Simulation summary

Ba4CaSn11O16 [Pm] was studied in r2SCANh, where its bandgap calculated with spin–orbit coupling (SOC) equals 2.77 eV, its density ρ equals 5.72 g/cm^3 and its decomposition energy (negative if stable) equals 99 meV/atom.